DFT results

clean tungsten (110) versus OH-terminated amorphous SiO2 (4.1 OH/nm²), initial uptake of HfI4 after the inhibitor butanal (100 Pa; a full layer wherever it stays), partial pressure of the precursor: 10 Pa by transition-state theory on optB88-vdW//r²SCAN+rVV10 (no better than guessing on published processes) (remark: r2SCAN+rVV10 missed its lab check on sticking probabilities; first steps on ideal surfaces, not a film's selectivity; one patch of a glass that a learned potential made; the limits are for a further step that takes 1 s or no time; the reference surface relaxed to a lower form; the slab has a lower form; this approach missed its lab check on selectivity; uptake on W(110) is rough) => lower limit of log_10[R_uptake(W(110))/R_uptake(SiO2)] at 150 °C -28.0, lower limit of log_10[R_uptake(W(110))/R_uptake(SiO2)] at 250 °C -24.6, lower limit of log_10[R_uptake(W(110))/R_uptake(SiO2)] at 350 °C -23.5, upper bound of log_10(r_W(110)/r_SiO2), r = uptake rate, at 150 °C -4.0, upper bound of log_10(r_W(110)/r_SiO2), r = uptake rate, at 250 °C -4.3, upper bound of log_10(r_W(110)/r_SiO2), r = uptake rate, at 350 °C -4.5